Simulation summary

Sc2B3C [Fmmm], (101) surface
functional: DFT-r2SCAN
vacuum work function: 3.52 eV

ThCu₂Si₂(1 0 4) [I4/mmm, tetragonal]
functional: DFT-r2SCAN
vacuum work function: 3.74 eV

Zr₃AlGe₂Si₃(0 1 1) [Cmcm, orthorhombic]
functional: DFT-r2SCAN
vacuum work function: 4.70 eV

Ti₂Ru₄AlSi(3 1 2) [P4/mmm, tetragonal]
functional: DFT-r2SCAN
vacuum work function: 4.11 eV

Nb₄Al(1 1 1) [Fmmm, orthorhombic]
functional: DFT-r2SCAN
vacuum work function: 3.81 eV

RbTe₃(1 0 0) [Cmcm, orthorhombic]
functional: r²SCAN+rVV10
vacuum work function: 3.91 eV

Bi3OTe3 [P63/m], (12-31) surface
functional: r²SCAN+rVV10
vacuum work function: 4.16 eV

YGe₃(1 1 1) [Cmcm, orthorhombic]
functional: DFT-r2SCAN
vacuum work function: 3.74 eV

BaYSbS(0 0 1) [P4/nmm, tetragonal]
functional: r²SCAN+rVV10
vacuum work function: 1.51 eV

Bi₁₀Se₃(0001) [R3̄m, rhombohedral]
functional: r²SCAN+rVV10
vacuum work function: 4.12 eV

CoPt [C2/m], (13-2) surface
functional: DFT-r2SCAN
vacuum work function: 5.07 eV

Hf₂ReIr(1 1 1) [P4/mmm, tetragonal]
functional: DFT-r2SCAN
vacuum work function: 4.45 eV

Ta₅GaSi₃(0 0 1) [Pnma, orthorhombic]
functional: DFT-r2SCAN
vacuum work function: 4.35 eV

Sc₃Zr₂Bi₃(101̄0) [P6₃/mcm, hexagonal]
functional: r²SCAN+rVV10
vacuum work function: 3.97 eV

La₂Pd₃Ga₂(0 1 0) [Cmcm, orthorhombic]
functional: DFT-r2SCAN
vacuum work function: 3.64 eV

WGa₂(1 0 1) [Cmcm, orthorhombic]
functional: DFT-r2SCAN
vacuum work function: 4.35 eV

SmPtSb [F-43m], (100) surface
functional: DFT-r2SCAN
vacuum work function: 3.71 eV

W₂AlB₂(1 1 1) [Cmmm, orthorhombic]
functional: DFT-r2SCAN
vacuum work function: 4.65 eV

Ta6W5Hg2 [I4/mmm], (001) surface
functional: DFT-r2SCAN
vacuum work function: 4.36 eV

Lu₂CuAl(1 0 2) [P4/mmm, tetragonal]
functional: DFT-PBEsol
vacuum work function: 3.65 eV

HfZn₂Al(2 1 2) [P4/mmm, tetragonal]
functional: DFT-r2SCAN
vacuum work function: 4.05 eV

Ba₂Pd₃PtTl₂In₂(1 0 1̄) [C2, monoclinic]
functional: DFT-r2SCAN
vacuum work function: 3.36 eV

Zr₅CN₄(011̄8) [R3̄m, rhombohedral]
functional: DFT-PBEsol
vacuum work function: 3.63 eV

IrSb3 [Im-3], (100) surface
functional: r²SCAN+rVV10
vacuum work function: 4.64 eV

Sc₂Ti₁₂W₄B₄C₁₇(0001) [R3̄m, rhombohedral]
functional: DFT-r2SCAN
vacuum work function: 6.75 eV

Ti3Au2B4 [P-3m1], (0001) surface
functional: DFT-r2SCAN
vacuum work function: 3.99 eV

MnFeCo(0 0 1) [P2₁/m, monoclinic]
functional: DFT-r2SCAN
vacuum work function: 3.95 eV

312 MAX phase Ti₃SnC₂(101̄2)
functional: DFT-r2SCAN
vacuum work function: 3.45 eV

Zr₆C₅O(1 3 1) [C2/m, monoclinic]
functional: DFT-r2SCAN
vacuum work function: 3.12 eV

Ta2ReCo [Fm-3m], (111) surface
functional: DFT-r2SCAN
vacuum work function: 3.97 eV

Hf₃N(0001) [P6₃22, hexagonal]
functional: DFT-r2SCAN
vacuum work function: 4.50 eV

Ta₂RuOs(2 1 1) [Fm3̄m, cubic]
functional: r²SCAN+rVV10
vacuum work function: 4.38 eV